Nd2O12Te3 (#15); r²SCAN; volume per atom 13.4 A^3/atom
half-Heusler FeSbTa (331) (#216), spin-unpolarized; r²SCAN (remark: may be polar); specific surface energy 2.35 J/m2
Ga4Ge3Pt3 (#229); r²SCAN; mass density 10.31 g/cm3; cohesive energy of the solid 4.31 eV per atom; DOS at the Fermi level 0.37 per eV per atom
Be4N4Ta (#194); r²SCAN; incompressibility 237 GPa
B2Co3Mn (100) (#42), slab: large; r²SCAN; r²SCAN adsorption energy of H2O -0.77 eV; r²SCAN adsorption energy of NH3 -1.07 eV; r²SCAN relative adsorption energy ΔΔE_ads(H2O − NH3) 0.30 eV
Mg3Hg4Cd8SnS16 (Pm); a fit to the RPA's screening (on r2SCAN's bands); reciprocal screening length 1.21 Å⁻¹
Hf2TiO6 (P21/c); r²SCAN; formation energy per atom -3.61 eV per atom
As2Os3S4 (#14); r²SCAN; incompressibility 173 GPa
AlCd2Mg5Se8Tl (#11); r²SCAN; mass density 4.35 g/cm3; cohesive energy of the solid 3.27 eV per atom
CsCuPo3Th (#11); r2SCAN+rVV10; calculated electronic band gap 0.86 eV
Be2MgTe4Zn (#7); HSE06; calculated Eg (direct) 2.89 eV; calculated Eg (with SOC) 2.58 eV
Y2AlSiSe4 (P-3m1); HSE06; volume per atom 28.4 A^3/atom
AgInSiS4 (I-4), B on Si's site; the study of a defect (r2SCAN, along one configuration coordinate); room-temperature linewidth of the acceptor emission band 0.48 eV; Huang-Rhys factor of the defect 19.5
Sn (Cmcm); r2SCAN+rVV10 (remark: with most of the surface rearranged); weighted surface energy of the Wulff shape 0.64 J/m2; percentage of total facet area from the dominant form in the equilibrium morphology 25 %; ECS flatness 1.14; degree of elongation of the equilibrium particle shape 1.04; sphericity Ψ of the equilibrium particle shape 0.96; nanoparticle formation energy (size 5 nm) 0.282 eV per atom; vs expt.: Sn (I41/amd): mean surface energy = 0.673 J/m² (at melting point, in vacuum, zero creep)
As2CaMo2 (#187); r²SCAN; formation energy per atom -0.60 eV per atom
ordered Sc0.75Al0.25N (01-18) (#166), slab: large; the study of adsorption in HSE06+D4 (starting from r2SCAN's structures) (remark: at this coverage); HSE06+D4 adsorption energy of hydrogen -0.01 eV
Al3Ca8 (#2); r²SCAN; mass density 1.89 g/cm3; cohesive energy of the solid 2.68 eV per atom; DOS at the Fermi level 0.34 per eV per atom
HgGa2O4 (C2/m), (201) surface; r²SCAN; specific surface energy 0.71 J/m2
N2TaW (#166); r²SCAN; magnetic moment 0.00 μB per atom
NaDyCu6O8 (Pm-3); r2SCAN+U (remark: 4f moments left out); largest atom-resolved magnetic moment 0.59 μB; magnetization 0.00 T; energy gain of the FM state over the most stable alternative spin configuration -71 meV per magnetic atom
Al2Bi8CrO36Si9 (#1); r²SCAN; shear modulus 39 GPa; modulus of elasticity 94 GPa
Ag2MoO4 (silver molybdate) (#227), (210) facet; r²SCAN; specific surface energy 0.48 J/m2
Sr2GeO4 (strontium orthogermanate) (#139); r²SCAN; volume per atom 13.0 A^3/atom
HgF2·H2O (P21/c), (100) surface; band alignment in G0W0 (on r2SCAN's bands); G₀W₀ ionisation potential (IP) 9.92 eV; G0W0 electron affinity of the most stable surface 5.94 eV